Simulation summary

HSE run on BaGaAlO4 [C2] finished: formation energy = -2.73 eV/atom